| formula | symmetry | functional | m$_e$* [m_0] |
|---|---|---|---|
| B$_6$Ga$_2$N$_5$P$_3$ | P3m1 | DFT (r2SCAN) | 0.38 |
| Br$_6$Ge$_2$Sn | C2/m | optB88-vdW | 0.39 |
| HfLiPtTl | F-43m | hybrid DFT (HSE06) | 1.02 |
| Ag2InGaTe4 | I-42m | hybrid DFT (HSE06) | 0.07 |
| CaO$_6$Zn$_5$ | P31m | DFT (r2SCAN) | 0.25 |
| MgZnHg2SeTe3 | Pmm2 | SCAN | 0.05 |
| Br$_2$H$_2$O$_2$PbSr | Cm | rMS-RPBEl | 0.76 |
| Cd$_2$MgTe$_4$Zn | R3m | DFT-PBEsol | 0.09 |